1. Cd2SrCl6 (C2/m, monoclinic): SevenNet-l3i5+D3(BJ) (machine-learned potential) bulk modulus 23 GPa
2. AsAt3 (R-3, rhombohedral): vdW-DF2 bulk modulus 8 GPa
3. AgCaGe (P6_3/mmc, hexagonal): GGA-PBEsol bulk modulus 61 GPa
4. PdIrBa2O6 (Fm-3m, cubic): GGA-PBEsol (remark: doubtful: the cells may be in different spin or electronic states, so their differences needn't come from the stated change) bulk modulus 144 GPa